Calculated properties

Within PET-OMat-S (machine-learned potential), a neutral Gd vacancy in GdFe2 (space group Fd-3m) (24-atom cell, Fe-rich) is found to have a formation energy of 1.65 eV. Within PET-OMAD-S (machine-learned potential), a neutral Pd monovacancy (site 2 of 5) in AgPd12Hf3 (space group P4/mmm) (pure-element reservoirs, 32-atom supercell) is found to have a formation energy of 1.52 eV. Within LDA, a neutral Sb monovacancy (next to 2 Al and 2 In) in AlIn3Sb4 (space group Amm2) (pure-element reservoirs, 32-atom supercell) (remark: doubtful: it includes the strain energy of another functional's geometry) is found to have a formation energy of 2.96 eV. A neutral Y monovacancy (next to 3 Se and 3 Te) in Y6Te3Se2 (space group C2/m) (pure-element reservoirs, 33-atom supercell) was studied in PET-OMat-S (machine-learned potential), where its formation energy equals 0.99 eV. A neutral Sn vacancy (next to 1 As and 5 Sb) in Sn3Sb2As (space group I4/mmm) (30-atom cell, from the pure elements) was studied in HSE06 (remark: doubtful: it includes the strain energy of another functional's geometry), where its formation energy equals 1.03 eV. Within r2SCAN+SOC, a neutral N vacancy (site 4 of 7) in HfZr4Nb2N7 (space group Cm) (42-atom cell, from the pure elements) (remark: doubtful: it includes the strain energy of another functional's geometry) is found to have a formation energy of 2.43 eV. Within r2SCAN+SOC, neutral antisite Sb on the P sublattice in In4PAs2Sb (space group P-42m) (pure-element reservoirs, 32-atom supercell) (remark: doubtful: it includes the strain energy of another functional's geometry) is found to have a formation energy of 0.22 eV. Within HSE06, a neutral O monovacancy in TlSr2SbO6 (space group R-3) (pure-element reservoirs, 30-atom supercell) (remark: doubtful: it includes the strain energy of another functional's geometry) is found to have a formation energy of 2.61 eV.